Relaxed structures from a DFT study of Ga on As's site near the interface of HfO2 on GaAs(110)

They can include metastable forms and reference structures, such as a clean host or a free molecule. Learned potentials proposed many of the starting structures, and made any amorphous part.

A periodic cell (As95Ga97H8Hf78O156, charge +1, net moment 1 μB), relaxed in HSE06:
434
Lattice="11.3358 12.0234 0 -11.3358 12.0234 0 -0.0142 0.5917 27.5038" pbc="T T T"
As -4.281 12.143 0.026
As 7.049 12.137 -0.002
Ga -3.123 14.303 0.11
Ga 8.208 14.293 0.104
As -10.079 12.131 0.303
As 1.243 12.13 0.308
As -4.434 16.402 0.285
As 6.898 16.394 0.286
As 1.332 4.038 0.439
Ga -8.501 14.07 0.43
Ga 2.827 14.068 0.437
As 1.325 16.064 0.436
Ga -2.638 10.369 0.483
Ga 8.697 10.374 0.472
Ga -2.833 6.161 0.629
As -3.999 8.316 0.649
Ga -8.671 10.156 0.569
Ga 2.655 10.155 0.573
Ga -2.828 18.192 0.628
As 1.286 8.08 0.725
As 7.335 8.32 0.65
As 1.297 20.105 0.721
Ga 2.627 6.031 0.797
Ga 2.63 18.05 0.795
As -1.522 2.177 2.19
Ga -5.493 12.22 2.216
Ga 5.845 12.214 2.197
As -1.524 14.204 2.195
Ga 0.02 0.232 2.396
As -7.016 10.247 2.375
As 4.305 10.25 2.373
Ga 0.014 12.255 2.407
As 4.294 14.143 2.418
As -7.031 14.155 2.416
Ga -5.673 16.212 2.408
Ga 5.658 16.195 2.411
Ga -0.034 4.089 2.451
As 4.319 6.22 2.501
Ga -5.629 8.242 2.503
Ga 5.699 8.251 2.501
Ga -0.027 16.113 2.459
As 4.328 18.236 2.497
As -1.386 6.143 2.563
As -1.386 10.257 2.57
As -1.379 18.168 2.562
As -1.373 22.278 2.551
Ga -0.09 8.207 2.706
Ga -0.078 20.231 2.699
As 7.079 12.2 4.348
Ga -2.809 14.202 4.308
Ga 8.516 14.183 4.298
As 1.458 4.172 4.401
Ga -8.462 10.249 4.392
Ga 2.863 10.251 4.402
As -9.898 12.244 4.426
As -4.247 12.208 4.399
As 1.418 12.243 4.437
Ga -8.431 14.203 4.418
Ga 2.915 14.186 4.446
As -4.254 16.187 4.415
As 1.476 16.19 4.399
As 7.078 16.173 4.419
Ga -2.863 6.152 4.507
Ga 2.853 6.204 4.48
As -4.227 8.198 4.5
As 7.106 8.208 4.494
Ga -2.835 10.218 4.534
Ga 8.499 10.23 4.501
Ga -2.86 18.193 4.5
Ga 2.871 18.217 4.479
As 1.46 8.223 4.56
As 1.481 20.24 4.553
As -1.408 2.187 6.335
As -1.386 14.239 6.328
Ga 0.017 0.195 6.441
Ga 0.028 4.178 6.39
As -7.074 10.2 6.442
As 4.25 10.22 6.428
Ga -5.735 12.245 6.356
Ga 5.691 12.202 6.369
Ga -5.646 16.236 6.435
Ga 0.053 16.228 6.388
Ga 5.688 16.187 6.446
As -1.397 6.179 6.467
As 4.274 6.208 6.478
Ga -5.645 8.19 6.484
Ga 0.012 8.197 6.541
Ga 5.675 8.225 6.473
As -1.415 10.205 6.534
Ga 0.007 12.215 6.467
As -7.086 14.248 6.468
As 4.272 14.194 6.475
As -1.391 18.22 6.457
As 4.285 18.206 6.483
Ga 0.021 20.228 6.52
As -1.388 22.232 6.484
Ga -3.969 12.179 8.255
Ga -2.829 14.336 8.327
As 1.453 4.204 8.383
Ga -8.53 10.212 8.42
Ga 2.839 10.217 8.448
As 7.113 12.187 8.365
Ga -8.526 14.194 8.444
Ga 8.52 14.19 8.353
As 1.469 16.218 8.382
As -4.241 16.3 8.439
Ga -2.809 6.122 8.468
Ga 2.876 6.198 8.494
As -4.228 8.112 8.481
As 1.452 8.186 8.517
As 7.095 8.243 8.471
Ga 8.551 10.209 8.5
As -9.939 12.206 8.488
As 1.409 12.207 8.492
Ga 2.849 14.188 8.474
As 7.089 16.17 8.456
Ga 2.879 18.214 8.496
Ga -2.807 18.28 8.456
As 1.444 20.2 8.51
Ga -2.818 10.084 8.604
As -1.356 2.203 10.336
Ga 5.679 12.19 10.346
As -1.341 14.249 10.301
Ga 0.07 4.191 10.375
As -7.101 14.225 10.445
Ga -5.672 16.244 10.436
Ga 0.085 16.244 10.372
Ga 5.633 16.184 10.449
As -1.391 6.161 10.463
As 4.263 6.223 10.526
Ga -5.657 8.176 10.461
Ga 5.654 8.249 10.457
As -7.177 10.129 10.46
As -1.29 10.123 10.534
As 4.198 10.225 10.474
Ga 0.023 12.209 10.54
As 4.237 14.172 10.49
As -1.395 18.21 10.452
As 4.257 18.212 10.532
Ga 0.06 20.176 10.535
As -1.336 22.189 10.512
Ga 0.019 24.233 10.55
Ga 0.093 8.109 10.555
Ga -5.894 12.151 10.613
As -4.002 12.179 12.112
As 7.286 12.187 12.206
Ga -2.817 14.341 12.209
As 1.548 4.176 12.33
Ga 8.498 14.302 12.253
As 1.531 16.193 12.342
Ga -2.937 6.196 12.367
As -4.299 16.231 12.439
As 7.028 16.212 12.447
Ga -2.941 18.254 12.356
As -4.301 8.214 12.467
As 7.029 8.24 12.459
Ga -2.731 10.076 12.499
Ga 8.576 10.127 12.501
Ga -8.624 10.194 12.54
Ga 2.74 10.212 12.501
As 1.477 8.105 12.593
As -9.971 12.231 12.645
As 1.357 12.233 12.646
Ga 2.91 14.148 12.589
Ga -8.432 14.153 12.611
As 1.452 20.122 12.58
Ga 2.999 6.146 12.669
Ga 2.981 18.159 12.665
Ga -5.614 12.089 13.912
Ga 5.686 12.102 13.936
As -1.308 2.348 14.196
Ga 0.012 4.497 14.158
As -1.336 14.36 14.184
Ga -0.011 16.521 14.154
As -1.651 6.236 14.411
Ga -0.151 8.196 14.427
As -7.137 10.236 14.396
As 4.164 10.237 14.412
As -1.665 18.266 14.406
Ga -0.159 20.218 14.431
Ga -5.68 8.226 14.518
Ga 5.657 8.257 14.515
As -6.937 14.073 14.533
Ga -5.623 16.198 14.536
Ga 5.696 16.177 14.539
Ga -0.215 12.238 14.634
Ga 11.118 12.238 14.643
As 4.349 14.081 14.565
As -1.541 10.197 14.682
As -1.537 22.221 14.679
As 4.317 6.186 14.764
As 4.298 18.2 14.763
H -2.392 14.43 15.265
H 8.992 14.444 15.298
O 1.175 5.065 15.433
O 1.144 17.074 15.444
O -4.798 11.702 15.561
O 6.48 11.69 15.605
H -4.72 8.461 15.73
H 6.615 8.477 15.732
O -4.312 16.153 15.963
O 7.017 16.153 15.967
O 0.4 8.03 16.318
O 0.401 20.049 16.317
O 0.079 0.744 16.515
O 0.078 12.77 16.511
Hf 4.366 11.948 16.622
Hf -6.969 11.958 16.611
Hf -3.011 5.621 16.741
Hf -3.006 17.65 16.742
Hf 1.567 6.267 16.835
Hf 1.565 18.284 16.831
O -2.677 7.895 17.214
O -2.675 19.919 17.214
O -2.283 3.823 17.316
Hf -1.101 9.07 17.34
O -2.277 15.848 17.31
Hf -1.101 21.097 17.337
O -4.806 6.306 17.439
Hf -4.101 11.617 17.371
Hf 7.225 11.616 17.392
O -8.26 13.247 17.444
O -5.477 13.222 17.446
O -4.803 18.328 17.438
O -8.594 10.783 17.473
O 2.734 10.775 17.485
O 3.076 13.235 17.468
O 5.856 13.226 17.473
O 3.235 7.501 17.633
Hf -4.412 14.897 17.626
Hf 6.921 14.897 17.633
O 3.237 19.527 17.631
Hf -0.951 2.345 17.658
O 2.891 4.933 17.716
O -5.964 10.529 17.736
O -2.807 13.344 17.696
O 8.532 13.341 17.707
Hf -0.949 14.367 17.658
O 2.892 16.954 17.712
O 5.366 10.526 17.774
O -2.36 10.664 17.811
O 8.973 10.663 17.817
O -6.245 15.813 17.855
O 5.091 15.817 17.866
Hf 4.638 5.953 18.013
Hf 4.636 17.975 18.017
O 0.232 5.557 18.052
Hf -10.038 12.216 18.06
Hf 1.295 12.215 18.062
O 0.239 17.584 18.063
O 1.079 2.478 18.21
O 1.078 14.499 18.212
Hf -8.132 15.062 18.391
Hf 3.206 15.059 18.391
Hf -7.63 9.315 18.468
Hf 3.699 9.313 18.479
O -2.618 5.961 18.743
O 0.059 10.434 18.675
O -2.616 17.987 18.743
O 0.066 22.462 18.669
Hf -3.915 7.576 18.93
Hf -3.917 19.6 18.93
O -0.517 0.951 19.136
O -0.708 7.954 19.062
O -0.523 12.971 19.133
O -0.705 19.983 19.061
O -6.059 7.764 19.229
O 5.274 7.759 19.23
O -4.086 11.794 19.479
O 7.252 11.798 19.494
Hf -0.79 5.945 19.648
Hf -2.015 11.713 19.599
Hf 9.323 11.719 19.598
O -0.919 3.474 19.679
O -4.182 15.251 19.662
O 7.153 15.252 19.668
O -0.92 15.493 19.678
Hf -0.789 17.976 19.652
O 2.151 9.09 19.867
O -3.657 9.283 19.877
O 7.671 9.282 19.877
O 2.157 21.122 19.859
O -9.393 12.72 19.981
O 1.933 12.715 19.988
O -6.995 14.181 20.043
O 4.336 14.179 20.049
O -6.423 17.262 19.985
O 4.909 17.266 19.99
O 2.247 3.764 20.056
O 2.247 15.786 20.054
O -7.115 10.367 20.204
O 4.208 10.367 20.219
Hf 0.719 2.423 20.441
Hf 0.16 9.174 20.377
Hf 0.719 14.445 20.441
Hf 0.164 21.203 20.373
Hf -5.052 10.49 20.653
Hf 6.276 10.488 20.655
O -4.09 6.828 20.828
O -4.09 18.85 20.827
Hf -2.562 3.406 20.935
Hf -2.562 15.426 20.933
O 0.666 6.383 21.049
O -2.402 13.284 20.977
O 8.938 13.288 20.978
Hf -5.809 15.489 20.973
Hf 5.524 15.488 20.975
O -1.215 10.613 21.084
O 0.669 18.408 21.052
O -1.215 22.637 21.079
O -1.937 5.297 21.23
Hf -7.841 12.629 21.245
Hf 3.49 12.623 21.248
O -1.935 17.318 21.23
Hf 5.257 6.811 21.257
Hf 5.258 18.838 21.258
O 3.288 7.074 21.452
O 3.288 19.1 21.451
Hf 2.265 5.17 21.57
O -5.911 12.116 21.612
O 5.42 12.113 21.617
Hf 2.266 17.192 21.569
O -1.281 8.058 21.685
Hf -8.213 9.173 21.736
Hf 3.12 9.17 21.745
O -1.279 20.082 21.681
O -6.051 8.836 21.882
O 5.284 8.833 21.883
O 0.163 1.294 22.088
O 0.898 3.698 22.121
O 0.159 13.317 22.089
O 0.9 15.72 22.12
O -4.121 16.361 22.118
O 7.214 16.362 22.12
O 1.138 8.924 22.232
O -7.229 16.305 22.25
O 1.142 20.95 22.225
O -3.806 10.858 22.343
O 7.525 10.853 22.345
O 4.104 16.302 22.251
Hf -3.167 6.265 22.584
O -8.277 11.07 22.556
O 3.054 11.068 22.565
O -8.443 13.898 22.593
O 2.89 13.893 22.596
Hf -3.166 18.288 22.583
Hf -2.14 9.584 22.744
O -5.409 14.346 22.717
O 5.926 14.345 22.718
Hf -2.14 21.607 22.74
O -2.023 2.997 22.858
Hf -1.67 12.928 22.871
Hf 9.668 12.932 22.872
O -2.025 15.017 22.856
Hf 0.194 7.253 23.064
Hf 0.198 19.279 23.06
O -5.465 6.516 23.18
O -5.462 18.538 23.18
O -3.595 8.274 23.334
O -3.592 20.295 23.334
O 1.775 5.903 23.385
Hf -5.079 12.279 23.405
Hf 6.256 12.277 23.409
O 1.776 17.926 23.384
O -1.355 6.064 23.621
O -1.352 18.091 23.621
Hf 0.954 2.414 23.748
Hf 0.952 14.436 23.748
O -1.31 11.15 23.802
O -1.307 23.175 23.796
Hf -5.533 8.655 23.913
Hf 5.806 8.655 23.913
O -7.806 8.853 23.948
O 3.528 8.846 23.95
O 7.909 13.166 24.046
Hf -7.113 15.067 23.969
Hf 4.221 15.065 23.97
Hf -3.742 15.21 24.014
Hf 7.591 15.21 24.013
O -3.429 13.166 24.051
O -1.086 8.605 24.184
O -1.081 20.633 24.18
O -5.796 10.61 24.304
O 5.536 10.608 24.306
O -3.53 5.325 24.481
O -6.747 12.977 24.486
O 4.59 12.978 24.49
O -3.527 17.346 24.479
O -0.616 1.45 24.614
Hf -7.918 11.376 24.552
Hf 3.416 11.38 24.557
O -0.619 13.473 24.613
O -9.616 12.434 24.667
O 1.716 12.434 24.674
O 2.423 3.223 24.842
O 4.003 5.045 24.791
O 2.421 15.246 24.841
O 4.003 17.067 24.79
O 0.181 4.237 24.903
O 0.18 16.26 24.9
O -5.418 15.565 25.018
O 5.916 15.565 25.019
O 0.877 7.284 25.17
Hf -5.523 17.711 25.193
Hf 5.811 17.71 25.195
O 0.881 19.31 25.168
Hf 2.027 5.257 25.289
O 0.949 9.873 25.343
Hf 2.027 17.278 25.287
O 0.957 21.899 25.339
Hf -1.525 5.094 25.376
Hf -0.035 11.673 25.401
Hf -1.523 17.12 25.376
Hf -0.031 23.695 25.395
O -5.648 7.626 25.56
O 5.693 7.626 25.559
Hf 2.542 8.544 25.672
Hf 2.548 20.565 25.672
O -2.525 3.381 25.789
O -2.524 15.406 25.792
Hf -0.608 8.576 26.087
Hf -0.602 20.601 26.082
O -7.92 10.318 26.313
O 3.407 10.319 26.314
O 3.104 6.776 26.423
O 3.106 18.796 26.421
O -1.601 6.784 26.571
O -1.331 10.433 26.606
O -1.599 18.813 26.569
O -1.326 22.457 26.598
H -7.441 14.639 26.792
H 3.88 14.633 26.792
H -4.917 8.855 26.96
H 6.424 8.857 26.957

A periodic cell (As95Ga97H8Hf78O156), relaxed in HSE06:
434
Lattice="11.3358 12.0234 0 -11.3358 12.0234 0 -0.0142 0.5917 27.5038" pbc="T T T"
As -4.292 12.148 0.11
Ga -3.121 14.304 0.131
Ga 8.212 14.296 0.107
As -10.076 12.132 0.305
As 1.239 12.131 0.308
As -4.435 16.402 0.288
As 6.899 16.398 0.283
As 1.342 4.035 0.443
Ga -8.488 14.065 0.445
Ga 2.825 14.071 0.437
As 1.318 16.064 0.439
Ga -2.634 10.372 0.501
Ga 8.7 10.376 0.475
Ga -2.833 6.165 0.63
Ga -8.66 10.163 0.577
Ga 2.653 10.156 0.574
Ga -2.827 18.19 0.633
As 1.28 8.082 0.723
As -4 8.321 0.654
As 7.34 8.32 0.651
As 1.301 20.111 0.723
Ga 2.627 6.034 0.8
Ga 2.627 18.05 0.8
As -1.52 2.179 2.191
Ga 5.848 12.214 2.194
As -1.531 14.197 2.222
Ga -5.481 12.221 2.331
Ga 0.022 0.231 2.402
As -7.018 10.25 2.399
As 4.31 10.247 2.368
Ga 0.016 12.253 2.415
As 4.299 14.145 2.413
As -7.032 14.151 2.443
Ga -5.669 16.204 2.421
Ga 5.661 16.2 2.411
Ga -0.031 4.092 2.455
As 4.326 6.214 2.499
Ga -5.627 8.248 2.514
Ga 5.703 8.247 2.504
Ga -0.028 16.106 2.475
As 4.33 18.241 2.496
As -1.386 6.146 2.564
As -1.391 10.261 2.59
As -1.38 18.163 2.566
As -1.372 22.275 2.553
Ga -0.089 8.211 2.717
Ga -0.079 20.225 2.703
As 7.079 12.198 4.345
Ga 8.515 14.184 4.3
As 1.455 4.169 4.41
Ga -8.472 10.245 4.413
Ga 2.873 10.247 4.402
As -9.906 12.242 4.435
As 1.434 12.241 4.434
Ga -8.436 14.199 4.446
Ga -2.81 14.185 4.356
Ga 2.923 14.186 4.446
As -4.255 16.174 4.428
As 1.492 16.196 4.401
As 7.079 16.177 4.42
Ga -2.865 6.161 4.51
Ga 2.868 6.189 4.485
As -4.228 8.206 4.51
As 7.107 8.201 4.497
Ga 8.497 10.226 4.503
Ga -2.863 18.18 4.508
Ga 2.879 18.223 4.484
As 1.484 8.208 4.553
Ga -2.833 10.227 4.573
As -4.268 12.207 4.568
As 1.472 20.235 4.56
As -1.413 2.185 6.337
As -1.353 14.246 6.34
Ga 0.011 4.186 6.392
As 4.257 10.215 6.429
Ga 5.692 12.2 6.37
Ga 0.068 16.222 6.392
Ga 5.688 16.193 6.45
Ga 0.011 0.192 6.455
As -1.402 6.187 6.468
As 4.286 6.191 6.486
Ga -5.636 8.2 6.507
Ga 0.04 8.186 6.532
Ga 5.676 8.214 6.479
As -7.111 10.178 6.468
As -1.364 10.178 6.526
Ga 0.019 12.212 6.463
As 4.278 14.194 6.475
As -7.114 14.26 6.503
Ga -5.63 16.217 6.466
As -1.399 18.202 6.463
As 4.292 18.215 6.49
Ga 0.001 20.211 6.522
As -1.393 22.227 6.487
Ga -5.807 12.231 6.577
Ga -2.783 14.243 8.34
As 1.421 4.224 8.387
Ga -8.566 10.173 8.446
Ga 2.842 10.214 8.45
As 7.114 12.186 8.367
Ga 8.514 14.197 8.357
As 1.481 16.22 8.389
Ga -2.824 6.155 8.47
Ga 2.881 6.192 8.501
As -4.205 8.169 8.488
As 1.467 8.178 8.517
As 7.097 8.226 8.476
Ga 8.544 10.198 8.504
As -9.941 12.205 8.494
Ga -3.989 12.181 8.515
As 1.419 12.205 8.492
Ga -8.559 14.229 8.477
Ga 2.852 14.187 8.475
As -4.211 16.239 8.453
As 7.091 16.183 8.458
Ga -2.823 18.242 8.463
Ga 2.881 18.214 8.502
As 1.41 20.175 8.513
Ga -2.743 10.143 8.58
Ga -5.922 12.149 10.193
As -1.362 2.205 10.338
Ga 5.677 12.188 10.345
As -1.299 14.269 10.313
Ga 0.051 4.204 10.384
Ga -5.67 8.212 10.447
Ga -5.687 16.209 10.422
Ga 0.107 16.246 10.389
Ga 5.628 16.193 10.448
As -1.399 6.176 10.465
As 4.268 6.206 10.532
Ga 5.65 8.237 10.459
As -7.221 10.133 10.476
As -1.247 10.11 10.532
As 4.202 10.22 10.477
Ga 0.033 12.214 10.546
As -7.151 14.224 10.47
As 4.242 14.174 10.491
As -1.4 18.196 10.457
As 4.263 18.227 10.535
Ga 0.043 20.162 10.545
As -1.341 22.185 10.515
Ga 0.012 24.231 10.549
Ga 0.114 8.105 10.562
As -4.076 12.171 11.949
As 7.286 12.185 12.205
Ga -2.838 14.291 12.171
As 1.526 4.176 12.342
Ga 8.493 14.306 12.253
Ga -2.951 6.218 12.36
Ga -2.749 10.124 12.446
As -4.302 16.205 12.425
As 1.549 16.201 12.356
As 7.027 16.221 12.445
Ga -2.952 18.229 12.352
As -4.305 8.238 12.455
As 7.028 8.226 12.46
Ga 8.569 10.118 12.501
Ga -8.634 10.194 12.53
Ga 2.746 10.21 12.506
As 1.491 8.097 12.602
As 1.371 12.231 12.65
Ga 2.916 14.148 12.592
Ga -8.449 14.15 12.6
As 1.441 20.121 12.588
Ga 2.997 6.132 12.675
As -9.987 12.228 12.651
Ga 2.985 18.169 12.671
Ga -5.61 12.078 13.831
Ga 5.689 12.099 13.936
As -1.324 2.347 14.205
Ga -0.009 4.506 14.161
As -1.356 14.343 14.161
Ga -0.02 16.503 14.151
As -1.667 6.248 14.41
Ga -0.159 8.204 14.414
As -7.137 10.242 14.38
As 4.171 10.232 14.418
As -1.673 18.254 14.405
Ga -0.171 20.208 14.428
Ga -5.671 8.242 14.511
Ga 5.659 8.246 14.517
As -6.927 14.054 14.505
Ga -5.619 16.181 14.52
Ga 5.698 16.181 14.536
Ga -0.216 12.237 14.623
Ga 11.109 12.235 14.635
As 4.357 14.081 14.567
As -1.554 10.203 14.661
As -1.547 22.216 14.684
As 4.323 6.17 14.77
As 4.307 18.21 14.769
H -2.395 14.408 15.26
H 8.964 14.43 15.296
O 1.156 5.062 15.442
O -4.781 11.722 15.508
O 1.12 17.052 15.462
O 6.49 11.694 15.604
H -4.718 8.478 15.73
H 6.616 8.468 15.736
O -4.313 16.147 15.963
O 7.017 16.154 15.969
O 0.397 8.033 16.311
O 0.395 20.041 16.318
O 0.074 0.744 16.515
O 0.078 12.775 16.508
Hf -6.974 11.972 16.573
Hf 4.367 11.953 16.617
Hf -3.011 5.622 16.738
Hf -3.009 17.641 16.737
Hf 1.562 6.273 16.831
Hf 1.562 18.28 16.825
O -2.678 7.901 17.212
O -2.677 19.922 17.215
O -2.282 3.824 17.315
Hf -1.102 9.078 17.324
Hf -4.109 11.61 17.325
O -2.275 15.845 17.306
Hf -1.103 21.099 17.331
O -4.804 6.31 17.437
Hf 7.223 11.613 17.392
O -5.474 13.218 17.42
O -8.261 13.254 17.431
O -4.803 18.325 17.437
O -8.597 10.79 17.457
O 2.736 10.78 17.481
O 3.077 13.239 17.467
O 5.858 13.226 17.474
O 3.235 7.505 17.627
Hf -0.949 14.362 17.648
Hf -4.413 14.892 17.619
Hf 6.922 14.898 17.632
O 3.237 19.532 17.628
Hf -0.951 2.344 17.651
O 2.888 4.935 17.714
O -5.964 10.531 17.692
O -2.806 13.339 17.697
O 8.534 13.34 17.716
O 2.895 16.956 17.707
O 5.367 10.527 17.771
O -2.367 10.665 17.8
O 8.972 10.665 17.822
O -6.247 15.81 17.852
O 5.093 15.818 17.868
Hf 4.635 5.953 18.002
Hf 4.636 17.982 18.007
O 0.237 5.567 18.06
Hf -10.037 12.219 18.052
Hf 1.293 12.216 18.058
O 0.252 17.59 18.079
O 1.077 2.483 18.206
O 1.077 14.501 18.212
Hf -7.629 9.326 18.448
Hf -8.134 15.065 18.386
Hf 3.206 15.063 18.388
Hf 3.7 9.315 18.472
O -2.618 5.965 18.74
O 0.064 10.437 18.656
O -2.615 17.984 18.74
O 0.069 22.465 18.663
Hf -3.912 7.582 18.923
Hf -3.917 19.596 18.925
O -0.515 0.956 19.135
O -0.709 7.964 19.056
O -0.527 12.972 19.13
O -0.71 19.989 19.062
O -6.057 7.771 19.222
O 5.272 7.757 19.226
O -4.103 11.794 19.453
O 7.251 11.8 19.497
Hf -0.792 5.958 19.648
Hf -2.036 11.724 19.58
Hf 9.321 11.729 19.596
O -0.919 3.478 19.68
O -4.184 15.253 19.658
O 7.153 15.255 19.668
O -0.922 15.496 19.679
Hf -0.791 17.983 19.654
O 2.15 9.095 19.861
O -3.654 9.286 19.878
O 7.663 9.28 19.874
O 2.158 21.131 19.852
O -9.391 12.724 19.974
O 1.931 12.715 19.985
O -6.994 14.184 20.038
O 4.336 14.182 20.049
O -6.424 17.263 19.982
O 4.906 17.271 19.987
O 2.247 3.765 20.055
O 2.247 15.789 20.052
O -7.109 10.373 20.184
O 4.208 10.367 20.215
Hf 0.718 2.426 20.436
Hf 0.156 9.188 20.366
Hf 0.716 14.449 20.434
Hf 0.164 21.211 20.367
Hf -5.052 10.498 20.643
Hf 6.275 10.488 20.654
O -4.091 6.831 20.823
O -4.091 18.85 20.826
Hf -2.561 3.41 20.933
Hf -2.565 15.43 20.928
O -2.416 13.288 20.971
O 8.937 13.293 20.979
Hf -5.809 15.493 20.969
Hf 5.522 15.493 20.972
O 0.665 6.383 21.052
O -1.224 10.623 21.067
O 0.667 18.411 21.056
O -1.218 22.641 21.075
O -1.939 5.302 21.228
Hf -7.841 12.635 21.24
Hf 3.488 12.626 21.244
O -1.936 17.321 21.233
Hf 5.257 18.847 21.247
Hf 5.256 6.811 21.253
O 3.286 7.075 21.449
O 3.287 19.104 21.449
Hf 2.263 5.171 21.57
O -5.913 12.119 21.606
O 5.417 12.113 21.618
Hf 2.265 17.194 21.567
O -1.28 8.064 21.676
Hf -8.214 9.177 21.724
Hf 3.117 9.172 21.74
O -1.279 20.086 21.681
O -6.056 8.844 21.876
O 5.281 8.833 21.881
O 0.163 1.296 22.085
O 0.898 3.7 22.121
O 0.153 13.32 22.082
O 0.899 15.722 22.117
O -4.123 16.363 22.116
O 7.213 16.364 22.119
O 1.135 8.93 22.224
O -7.229 16.307 22.249
O 1.143 20.953 22.219
O -3.803 10.87 22.333
O 7.524 10.855 22.345
O 4.1 16.301 22.251
O -8.274 11.072 22.547
Hf -3.172 6.269 22.58
O 3.051 11.069 22.561
O -8.443 13.901 22.59
O 2.886 13.893 22.594
Hf -3.168 18.289 22.583
Hf -2.142 9.588 22.732
O -5.41 14.347 22.715
O 5.924 14.347 22.715
Hf -2.14 21.61 22.739
O -2.023 3.002 22.857
Hf -1.675 12.927 22.862
Hf 9.669 12.936 22.872
O -2.029 15.016 22.852
Hf 0.194 7.258 23.059
Hf 0.197 19.282 23.059
O -5.468 6.521 23.173
O -5.463 18.539 23.178
O -3.599 8.281 23.325
O -3.593 20.298 23.334
O 1.775 5.907 23.385
Hf -5.08 12.282 23.399
Hf 6.255 12.278 23.407
O 1.775 17.927 23.384
O -1.357 6.07 23.616
O -1.354 18.096 23.624
Hf 0.957 2.415 23.745
Hf 0.948 14.438 23.743
O -1.31 11.151 23.793
O -1.305 23.178 23.794
Hf -5.537 8.657 23.908
Hf 5.802 8.655 23.911
O 3.524 8.849 23.949
O -7.808 8.865 23.949
O 7.908 13.169 24.043
Hf -7.113 15.067 23.967
Hf 4.219 15.066 23.968
Hf -3.74 15.209 24.017
Hf 7.591 15.213 24.011
O -3.431 13.165 24.053
O -1.09 8.61 24.178
O -1.08 20.637 24.18
O -5.791 10.612 24.299
O 5.534 10.609 24.302
O -3.533 5.33 24.477
Hf -7.917 11.37 24.547
O -6.748 12.975 24.482
O 4.587 12.979 24.487
O -3.528 17.346 24.48
O -0.613 1.453 24.613
Hf 3.413 11.381 24.553
O -0.624 13.474 24.607
O -9.613 12.432 24.661
O 1.713 12.436 24.67
O 2.423 3.224 24.841
O 4.003 5.046 24.792
O 2.417 15.248 24.835
O 4.001 17.068 24.79
O 0.18 4.242 24.902
O 0.176 16.261 24.898
O -5.419 15.565 25.016
O 5.915 15.567 25.015
O 0.872 7.289 25.166
Hf -5.523 17.71 25.194
Hf 5.809 17.712 25.193
O 0.883 19.313 25.167
Hf 2.026 5.258 25.29
O 0.943 9.878 25.339
Hf 2.025 17.279 25.288
O 0.96 21.901 25.337
Hf -1.527 5.1 25.372
Hf -0.039 11.678 25.4
Hf -1.526 17.12 25.379
Hf -0.028 23.696 25.395
O -5.649 7.629 25.555
O 5.692 7.625 25.558
Hf 2.535 8.547 25.672
Hf 2.549 20.568 25.677
O -2.526 3.385 25.785
O -2.528 15.404 25.797
Hf -0.614 8.583 26.082
Hf -0.601 20.602 26.083
O -7.917 10.321 26.314
O 3.403 10.322 26.31
O 3.099 6.78 26.421
O 3.104 18.795 26.422
O -1.603 6.789 26.567
O -1.337 10.441 26.605
O -1.597 18.814 26.568
O -1.323 22.459 26.597
H -7.434 14.641 26.801
H 3.874 14.637 26.786
H -4.916 8.872 26.964
H 6.429 8.855 26.957
As 7.04 12.73 27.499
